Crystal & Symmetry & System & Theory & Remark & Result \\
\hline
Sr$_3$Bi$_2$ & P$\bar{3}$m1 & - & HSE & doubtful: it includes the strain energy of another functional's geometry & formation energy -1.0 eV atom⁻¹ \\
Y$_2$Pt$_4$In$_3$ & P$\bar{3}$m1 & at the lattice parameters of Y$_2$Co$_4$In$_3$ & r²SCAN & - & calculated band gap E$_g$ 0.0 eV \\